Computed values

formula  case  method  remark  result
amorphous Al2O3 with 7.2 OH per nm²  surface Al atom (bonded to 5 O, and to N of the adsorbate; 1.9 Å below the adsorbate-free surface's top heavy atom) beside intact adsorbed NH3, coverage 0.90 per nm²  HSE06 ΔSCF on r²SCAN+rVV10 geometries  one small patch, and a learned potential made the glass; the surface is metastable, as it has a lower form; its calibration, in a metal, may not carry over  binding energy E<sub>b</sub> of the aluminum 2p3/2 level with respect to the vacuum level of the surface without adsorbates (calibrated to one measured line) 79.81 eV
adsorbate-free CoSi<sub>2</sub>(111) cut to expose an intact Si-Co-Si sandwich layer  Al atom (in CH3AlCl; bonded to C and Cl, and to Co and 2 Si of the surface) of reacted AlMe2Cl (split into CH3AlCl (on Co and Si) and CH3 (on Si)), adsorbate coverage of 0.91 per nm²  r²SCAN ΔSCF on r²SCAN+rVV10 geometries  its lab check passed, but had no case like this; its calibration, in a metal, may not carry over; other products may be lower  Al 2p3/2 XPS peak position on a Fermi-referenced binding-energy scale calibrated with one measured line 73.16 eV
AlN(0001), with NH2 on three in four of the top Al atoms and NH3 on the rest  surface Al atom (bonded to 4 N; 1.8 Å below the surface's top heavy atom; one of 12 alike)  HSE06 ΔSCF on r²SCAN+rVV10 geometries  its lab check passed, but had no case like this; the slab has an unscreened polarization field; its calibration, in a metal, may not carry over  vacuum-referenced Al 2p3/2 core-level binding energy calibrated against one experimental peak 76.99 eV
bare RuAl(110) surface  surface Al atom (bonded to 6 Ru and 3 Al, and to Cl of the adsorbate; level with the adsorbate-free surface's top heavy atom) beside reacted AlCl3 (split into AlCl2 (on Ru) and Cl (on Al and Ru)), adsorbate coverage of 1.00 per nm²  PBEsol ΔSCF on r²SCAN+rVV10 geometries  its lab check passed, but had no case like this; its calibration, in a metal, may not carry over; other products may be lower  Al 2p3/2 XPS peak position on a Fermi-referenced binding-energy scale calibrated with one measured line 72.49 eV